Simulation summary

Crystal; Space group; Case; Functional; Remark; Result
CaCu2Sn2; C2/m; -; PBEsol; -; B0 70 GPa
La4Ni8AgAuSb6; I-42m; -; r2SCAN; -; density of states N(E) averaged over approximately EF ± 0.4 eV 0.533 states/eV per atom
SrMg2NiF8; P2/m, No. 10; -; r2SCAN; doubtful: it includes the strain energy of another functional's geometry; E_f -3.47 eV per atom
ordered Cd0.2Hg0.6Mg0.2Se; Imm2, No. 44; under 4.5 GPa pressure; r2SCAN; -; calculated direct band gap 0.429 eV
ordered Sn1.5GeSi0.5N4; R3m, No. 160; [1-100] axis strained uniaxially by +1%; PET-OMat-S (machine-learned potential); -; "elastic strain energy 1.168 meV atom⁻¹; uniaxial stress (+ tensile, − compressive) 3.241 GPa"
ordered In0.8Al0.2P0.8Sb0.2; Imm2, No. 44; under 2 GPa pressure; HSEsol; -; "calculated direct band gap 1.072 eV; median optical transition energy 4.647 eV"
Sb8Te3; R-3m; -; optPBE-vdW; -; mean atomic volume 33.4 Å³ per atom
Y3IrAl3SnGe; P-6, No. 174; -; HISS; -; density of states N(E) averaged over approximately EF ± 0.2 eV 0.198 states/eV per atom
InGa2Sc3N6; Amm2, No. 38; -; PBEsol; -; mean atomic volume 12.7 Å³ per atom
LaRu2GeSi; I4mm, No. 107; (001) biaxial strain, ε = +1.5%; r2SCAN; -; mean atomic volume 18.6 Å³ per atom
CsCdCoH6; P312, No. 149; under 9 GPa pressure; MN12-L; doubtful; hole effective mass (harmonic mean over directions) 1.762 mₑ
CrMn3P4; Pm; -; r2SCAN; -; calculated band gap 0.00 eV